CsCuC2 (P42/mmc), +1.5% uniaxial strain along [110]; DFT-r2SCAN; strain energy per atom: 0.095 meV atom⁻¹; uniaxial normal stress (compression negative): 0.075 GPa
Co2 Ge2 Y1 (I4/mmm), biaxially strained by +1.5% in the (001) plane; MACE-MPA-0 (machine-learned potential); strain energy per atom: 4.130 meV atom⁻¹; half-trace of the in-plane stress tensor (compression negative): 2.746 GPa